Computed values

r2SCAN shifted to the HSE06 gap run on KNa2IrN2 [Pnnm, no. 58] finished: refractive index at long wavelengths = 2.15, electronic permittivity = 4.62, refractive index at 589 nm = 2.29, birefringence at long wavelengths = 0.392, birefringence at 589 nm = 0.475, Abbe number = 11